Computed values

rhombohedral BeCd<sub>6</sub>S<sub>3</sub>Te<sub>4</sub> [R3m] / PET-MAD-S 1.6 (machine-learned potential) / E<sub>form</sub>: -0.61 eV per atom
monoclinic PbAlAgS<sub>4</sub> [C2] / PBEsol / E<sub>form</sub>: -0.40 eV per atom
Y3Ru2Pb [P4/mmm] / LDA / E<sub>form</sub>: -0.41 eV per atom
trigonal MoWNbSe<sub>6</sub> [P3m1] / LDA / E<sub>form</sub>: -0.73 eV per atom